With r²SCAN shifted to the HSE06 gap, we obtain for Na2S (space group P63/mmc) a refractive index in the long-wavelength limit of 1.95, a high-frequency relative permittivity of 3.80, a real part of the complex refractive index at 589 nm of 2.04, a long-wavelength Δn of 0.003, a birefringence Δn at 589 nm of 0.013 and a direct absorption onset at α = 1 μm⁻¹ of 2.87 eV.

Calculations on MnPt14Ga (space group Amm2) with r²SCAN yield a gallium 4p occupation number per atom of 2.3 and an occupied Ga 4p band center relative to the Fermi level of -4.78 eV.

Calculations on SrIn4Ga3 (space group P4/mmm) with r²SCAN yield an ω_p of 5.32 eV, an rms Fermi velocity ⟨v_F²⟩^(1/2) of 9.74 ×10⁵ m/s, a ρλ of 18.6 ×10⁻¹⁶ Ω m², an ω_p,min of 3.14 eV, a maximum plasma frequency of 6.12 eV and a resistivity scaling figure of merit ρλ for the best axis of 14.6 ×10⁻¹⁶ Ω m².

Calculations on CrVO2Br2 (space group Pmm2) with r²SCAN+U+rVV10 yield an onset of opposite-spin states below the top of the valence band of 1.13 eV and a CBM offset between the two spin channels of 1.30 eV.

With r²SCAN, we obtain for MgPt12In3 (space group P4/mmm) an EFG V_zz (Mg) of -0.08 ×10²¹ V/m², a (V_xx − V_yy)/V_zz at the Mg site of 0.00, a Mg quadrupolar coupling constant C_Q (absolute value) of 0.392 MHz and a Mg NQR frequency ν_NQR (highest line) of 0.118 MHz.

With r²SCAN, we obtain for Ca3Mg2Cu4 (space group C2/m) a L* of 89, an a* value of -3, a CIELAB b* (+ yellow, − blue) of 7 and a chroma in the CIE L*a*b* colour space of 8.

Calculations on ε-Fe2N with r²SCAN yield an interband contribution to ε_2 at 3 eV of 13 and an interband contribution to ε_2 at 5 eV of 7.2.

Calculations on Sr3AuIn (space group C2/m) with r²SCAN yield an elastic tensor component C11 of 45.4 GPa, an elastic tensor component C12 of 18.8 GPa, an elastic tensor component C13 of 14.2 GPa, an elastic tensor component C22 of 38.3 GPa, an elastic tensor component C23 of 25.3 GPa and an elastic tensor component C33 of 34.3 GPa.

Calculations on Rb2(O2)Br2 (space group P-3m1) with r²SCAN+rVV10 yield an onset of opposite-spin states below the top of the valence band of 0.01 eV and a CBM offset between the two spin channels of 3.06 eV.

Calculations on PmCrWO6 (space group P-31c) with r²SCAN+U yield an effective density of states for holes at T = 300 K of 5.9e+20 cm⁻³, a VB1–VB2 splitting in the spin channel of the VBM of 0.00 eV and an E_VBM − E_VBM(opposite spin) of 1.35 eV.

With r²SCAN, we obtain for Ti4IrPd3 (space group P4/mmm) a volume of 15.3 Å³ per atom.

With r²SCAN, we obtain for FeRhPtZn (space group F-43m) an ω_p of 4.88 eV, an rms Fermi velocity ⟨v_F²⟩^(1/2) of 3.86 ×10⁵ m/s, a ρλ of 12.4 ×10⁻¹⁶ Ω m² and a transport spin polarization P_t of 69 %.

Calculations on Sr2Cu(PO4)2 (space group C2/m) with r²SCAN yield a shear modulus of 31.2 GPa, an elastic modulus (E) of 82.0 GPa, a Poisson's ratio σ of 0.31, a mass per unit volume of 3.85 g/cm3, a bulk modulus B of 71.7 GPa and a universal elastic anisotropy index of 1.7.

Calculations on Zr2Ti5Co2Pd (space group P4/mbm) with r²SCAN yield a zirconium 4d occupation number per atom of 3.2, an occupied Zr 4d band center relative to the Fermi level of -1.54 eV, a titanium 3d occupation number per atom of 2.9, an occupied Ti 3d band center relative to the Fermi level of -1.70 eV, a cobalt 3d occupation number per atom of 7.9 and an occupied Co 3d band center relative to the Fermi level of -2.35 eV.

With r²SCAN, we obtain for Ca2MgZn4Al3 (space group P-4m2) an unscreened Drude ħω_p of 5.94 eV, a first (lowest) plasmon energy of 12.30 eV, a localized surface plasmon resonance quality factor −ε_1/ε_2 at 633 nm of 0.09, a solar energy absorption of an opaque layer of 34 %, a daylight transmittance of a 10 nm film of 23 % and a width of the hyperbolic region of 0.00 eV.

Calculations on In2SnSe (space group I-42d) with r²SCAN+rVV10 yield a solar energy absorption of an opaque layer of 60 %, a daylight transmittance of a 10 nm film of 35 %, a width of the hyperbolic region of 0.00 eV and an average interband ε₂ between 800 and 2500 nm of 5.2.

With r²SCAN, we obtain for Rb5OsO6 (space group C2/m) a ΔH_f of -1.48 eV/atom.

With r²SCAN + spin-orbit coupling, we obtain for Zr3Fe2Co (space group Cmmm) a magnetocrystalline anisotropy coefficient of 0.18 MJ/m³, a magneto-crystalline anisotropy energy E_MCA of 0.036 meV per magnetic atom, a magnetic anisotropy field H_K of 2.1 T, a magnetic hardness parameter κ of 2.18, a theoretical maximum energy product of 9 kJ/m³ and a spin-only saturation magnetization μ₀M_s of 0.22 T.

Calculations on Ag2GaAl6 (space group Immm) with r²SCAN yield a Fermi-level DOS projected onto Ag 4d orbitals (per eV per Ag atom) of 0.087, a Fermi-level DOS projected onto Ga 4s orbitals (per eV per Ga atom) of 0.24, a Fermi-level DOS projected onto Ga 4p orbitals (per eV per Ga atom) of 0.17 and a Fermi-level DOS projected onto Al 3p orbitals (per eV per Al atom) of 0.27.

With r²SCAN shifted to the HSE06 gap, we obtain for Pb3(IO3)2Cl4 (space group C2/c) a refractive index in the long-wavelength limit of 2.12, a high-frequency relative permittivity of 4.50, a real part of the complex refractive index at 589 nm of 2.19, a long-wavelength Δn of 0.072, a birefringence Δn at 589 nm of 0.078 and an Abbe value of 22.

Calculations on CaMn3V4O12 (space group C2/m) with r²SCAN+U yield an ω_p of 0.41 eV, an rms Fermi velocity ⟨v_F²⟩^(1/2) of 1.48 ×10⁵ m/s, a ρλ of 476 ×10⁻¹⁶ Ω m², an ω_p,min of 0.15 eV, a maximum plasma frequency of 0.54 eV and a resistivity scaling figure of merit ρλ for the best axis of 280 ×10⁻¹⁶ Ω m².

With r²SCAN shifted to the HSE06 gap, we obtain for HgZn2NpO6 (space group P-1) a refractive index in the long-wavelength limit of 2.05, a high-frequency relative permittivity of 4.20, a real part of the complex refractive index at 589 nm of 2.11, a long-wavelength Δn of 0.214, a birefringence Δn at 589 nm of 0.226 and an Abbe value of 25.

Calculations on Ba2Pd2Al3 (space group C2/m) with r²SCAN yield an interband contribution to ε_2 at 0.5 eV of 52, an interband contribution to ε_2 at 0.75 eV of 37, an interband contribution to ε_2 at 1 eV of 26, an interband contribution to ε_2 at 1.25 eV of 19, an interband contribution to ε_2 at 1.5 eV of 15 and an interband contribution to ε_2 at 2 eV of 12.

Calculations on CoCd4Po5 (space group I-4) with r²SCAN+rVV10 yield a Co–Po nearest-neighbor distance of 2.66 Å and a Cd–Po nearest-neighbor distance of 2.90 Å.

Calculations on Cs3Ge2Cl9 (space group P3m1) with r²SCAN+rVV10 shifted to the HSE06 gap yield a computed excess of the optical onset over the energy gap of 0.18 eV, a direct absorption onset at α = 10 μm⁻¹ of 2.50 eV, a direct-transition absorption coefficient α(589 nm) of 0.00 per μm and a limiting efficiency of a 0.5-micrometre-thick solar cell based on the direct absorption spectrum of 10.4 %.

With r²SCAN, we obtain for Mg5Ga4 (space group C2/m) a 400–700 nm absorption cross section per volume of a sphere in water in the small-particle limit of 8.4 μm²/μm³ and a 700–1350 nm absorption cross section per volume of a sphere in water in the small-particle limit of 4.5 μm²/μm³.

Calculations on Fe3PdP2 (space group Pmc21) with r²SCAN yield an ω_p of 1.17 eV, an rms Fermi velocity ⟨v_F²⟩^(1/2) of 1.58 ×10⁵ m/s, a ρλ of 62.0 ×10⁻¹⁶ Ω m², an ω_p,min of 1.13 eV, a maximum plasma frequency of 1.24 eV and a resistivity scaling figure of merit ρλ for the best axis of 57.8 ×10⁻¹⁶ Ω m².

With r²SCAN+U+rVV10, we obtain for RbTl2VCl6 (space group R-3) a computed energy gap of 1.42 eV.

With r²SCAN, we obtain for FeCu4ZnAl2 (space group P4/mmm) a Cu–Al nearest-neighbor distance of 2.53 Å, a Fe–Cu nearest-neighbor distance of 2.53 Å and a Cu–Zn nearest-neighbor distance of 2.54 Å.

With r²SCAN, we obtain for YbAlO3 (space group Pnma) an energy above the hull (EAH) of 23 meV/atom, an atomization energy per atom of 6.23 eV/atom, a mass per unit volume of 8.27 g/cm3 and a SOC-corrected formation energy of -3.429 eV/atom.

With r²SCAN, we obtain for V3W3Mo (space group P-1) (remark: metallic, and in good metals electrons carry most of the heat) a B/G ratio of 2.89, a longitudinal wave speed c_L of 5.40 km s⁻¹, a v_t of 2.63 km s⁻¹, an average sound velocity of 2.96 km s⁻¹, a Θ_D of 359 K and a minimum lattice thermal conductivity of 0.99 W/mK.

Calculations on Cs2FeBr4 (space group P-1) with r²SCAN+U+rVV10 yield a DOS effective mass m_d* of the conduction band of 20 m₀, an effective conduction band density of states (300 K) of 2.3e+21 cm⁻³, an E(next same-spin CB) − E(lowest CB) of 0.00 eV, a hole density-of-states effective mass of 18 m₀, an effective density of states for holes at T = 300 K of 1.9e+21 cm⁻³ and a VB1–VB2 splitting in the spin channel of the VBM of 0.00 eV.